At the PBEsol ΔSCF on r2SCAN+rVV10 geometries level, a C atom (bonded to 3 H and C; one of 4 alike) of gaseous tetrakis(ethylmethylamido)titanium (Ti(NEtMe)4) (isolated molecule) shows a C 1s CEBE (vs. vacuum, calibrated to one measured line) of 290.00 eV and a carbon 1s core-electron binding energy shift (ΔCEBE) from C bonded to 4 H in gaseous CH4 of -0.84 eV.
At the DFT (LDA) level, wurtzite GaN with 16.7% Mg and 16.7% Ti on the cation sublattice (0 GPa, Ga32Mg8Ti8N48 quasirandom supercell, single configuration) (remark: not checked against measurements) shows an a-axis length of 3.203 angstrom and a c-axis length of 5.137 angstrom.
At the DFT-r2SCAN level, migration of the zirconium interstitial in cubic boron nitride (path: the lowest for long-range travel, charge +2) (remark: not checked against measurements) shows a lowest principal value of the elastic dipole difference, saddle point minus orientation-averaged ground state (positive = expansive) of -16.5 eV, a second-largest eigenvalue of the migration dipole tensor P_sad − ⟨Pgs⟩, ground state averaged over its orientations, positive sign for dilation of -5.3 eV and a highest principal value of the activation elastic dipole tensor (saddle point minus orientation-averaged ground state, positive for expansion) of 10.5 eV.
At the r2SCAN+rVV10 level, one K atom on free-standing monolayer h-BN with a divacancy (at the transition state for passing through) shows a deformation energy, E_def, of the 2D sheet of 2.07 eV.